Crystal; Space group; System; Method; Remark; Result
β-Ga₂O₃; C2/m, no. 12; cadmium substituting for gallium (CdGa), charge 0, spin 1/2, on the Ga site with 6 O at a mean 2.00 Å, about C1 symmetry, nucleus: Cd with 6 O at 2.11 to 2.26 Å, part of the defect, 2.17 Å from the atom with the most spin; PBEsol on HSE06 geometries; -; net spin on the atom (in its Voronoi cell) 0.109 electrons
SiH4 adsorbed on Ru/Si-terminated CsCl-type RuSi(110) precovered with 13.4 O per nm²; -; 0.97 nm² cell; RPBE//rev-vdW-DF2; "the same calculation in rev-vdW-DF2 missed its lab check on clean surfaces; the surface itself rearranges; the layer rearranges into a lower form than its reference; it may split as it lands; may include a further rebuilding of the surface"; adsorption energy (negative if bound) 0.15 eV